- MgO (Fm-3m), F on O's site next to Ti on Mg's site, in its lowest form at each charge: DD-r2SCAN (remark: a doubtful electronic state; not checked against measurements) (+1/0) donor level above the valence band 7.51 eV, pressure coefficient of ε(+1/0) − EV 9 meV/GPa, pressure dependence of the (+1/0) level depth below EC, d(EC − ET)/dP 55 meV/GPa
- gaseous MgHEt, name: ethylhydridomagnesium: G0W0@ωB97X-D3(BJ)//ωB97X-D3(BJ) binding energy of the occupied level numbered 1 from the HOMO, degenerate sets counted once 8.8 eV
- non-crystalline In–Ga–Zn oxide with [In]:[Ga]:[Zn] = 2:3:1, Ga atom (bonded to 4 O; 2.62 Å from the defect) at interstitial H (charge +1; as a hydroxyl; nearest metals Ga at 2.5 Å, Ga at 2.6 Å, Ga at 2.6 Å, Zn at 2.7 Å and In at 2.8 Å): DFT (r2SCAN) (remark: not checked against measurements; a learned potential made the glass; without the cell's charged background, about 0.2 eV higher per unit of positive charge; with the core hole its sign may differ) initial-state Ga 1s core-level binding energy shift relative to the Ga average in the defect-free film 0.21 eV, initial-state chemical shift of the Ga 1s XPS binding energy from the same atom's defect-free value 0.29 eV
- adsorbate-free Cu(111), one impact of a neutral 75 eV Ar atom, normally incident on a substrate at 0 K, aimed 0.1 Å off the outermost copper atom, along a line 0.10 Å from top-layer copper and 1.36 Å from copper 2.1 Å beneath the top: r2SCAN molecular dynamics (remark: the pseudopotentials make the closest collision's repulsion too high; one trajectory, not a mean) kinetic energy of the remaining atoms at the end of the simulation (531 fs) 7.92 eV, final potential energy gain after 531 fs 11.56 eV, E_diss (damping into the surrounding solid, end of the 531 fs run) 48.42 eV
- gas-phase oxidative addition Rh(C2H4)Cp + HF → RhH(C2H4)CpF: ωB97X-D3(BJ) atomic charge of Rh in the first reactant from Hirshfeld population analysis 0.31 e, length of the fluorine–hydrogen bond that reacts in the second reactant 0.93 Å, Mayer bond order of the reacting F-H bond in the second reactant 0.97, Hirshfeld charge on F in the second reactant -0.22 e
- Cl adsorbed on clean Co(0001), coverage 6.3 nm⁻², lateral cell area of 0.63 nm²: r2SCAN+rVV10 (remark: this method missed its lab check on level shifts) work function 5.13 eV, change in surface work function compared with the surface before modification 0.06 eV
- solid Al2O3 (R-3c), etch reaction 1/2 Al2O3(s) + 3 HCl(g) + PEt3(g) → AlCl3(PEt3)(g) + 1.5 H2O(g): HSE06-D3(BJ)//r2SCAN+rVV10 (remark: only r2SCAN+rVV10 has a lab check's verdict) energy change of the overall reaction per etched atom -0.29 eV
- TiSi2 (#63), decohesion between adjacent (100) planes, C49 structure, axes chosen so that b > c > a: DFT (r2SCAN) (remark: this method missed its lab check; r2SCAN probably overstates the clean faces' magnetism; leaves out plastic flow and lattice trapping) minimum Griffith mode-I fracture toughness over crack-front directions 1.05 MPa m^0.5, maximum Griffith mode-I fracture toughness over crack-front directions 1.10 MPa m^0.5